Calculated properties

Experimentally, CuTeI (I41/amd) has an optical gap of 1.4 eV (single crystal, 298 K, spectral reflectance). When CuTeI (P4122) is calculated with HSE06, the calculated least direct gap is 1.63 eV. When monoclinic RbFe2O4 (C2/m) is calculated with r2SCAN+U, the formation energy is -1.55 eV per atom. When orthorhombic Ca3As4 (Fdd2) is calculated with GW (G₀W₀@r2SCAN), the calculated band gap is 1.22 eV. We ran r2SCAN+rVV10 on SeS (C2) and found that its volume is 26.2 Å³ per atom. We ran r²SCAN on orthorhombic Eu2IrPt (Amm2) and found that its density is 12.11 g/cm³, its energy above competing phases is 158 meV/atom, its cohesive energy is 4.95 eV/atom and its states at Fermi level is 1.42 per eV per atom. We ran r²SCAN on Cs4RhO4 (I4/m) (remark: the crystal is unstable) and found that its energy to give off O2 is 4.74 eV per molecule. We ran r²SCAN on hexagonal LuCuGe (P6_3mc) (spin polarization neglected) and found that its bulk modulus is 105 GPa. We ran r²SCAN on trigonal CaPr3Ga2 (P-3m1) and found that its density of Pr d states at the Fermi level is 1.34 per eV per Pr atom. When Ti9N (C2/m) is calculated with PBE, the density is 4.60 g/cm³, the energy above competing phases is 28 meV/atom, the cohesive energy is 5.65 eV/atom and the states at Fermi level is 0.94 per eV per atom. When monoclinic LaSI (P2_1/c) is calculated with r2SCAN+rVV10, the magnetic moment is 0.00 μB per atom. Experimentally, GeS2 (phase not stated) has a formation enthalpy of -125.4 kJ/mol, or -0.4332 eV/atom (298 K). We ran PBE on trigonal GeS2 (P-3m1) and found that its formation energy is -0.20 eV per atom. We ran r²SCAN on TaHg (Pm-3m) (no spin) and found that its volume is 18.7 Å³ per atom. We ran r2SCAN+U on orthorhombic Fe2CrO4 (Imma) and found that its volume is 10.6 Å³ per atom. We ran r²SCAN on triclinic Cr5O8 (P-1) and found that its magnetisation is 0.00 T and its lead of parallel spins over the best other order is -23.8 meV per magnetic atom. We ran r²SCAN on orthorhombic Ca3Au4Ga4 (Immm) and found that its volume is 20.6 Å³ per atom. When orthorhombic BeSiO3 (Pbcm) is calculated with HSE06, the calculated least direct gap is 7.74 eV, the density is 2.68 g/cm³ and the energy above competing phases is 22 meV/atom.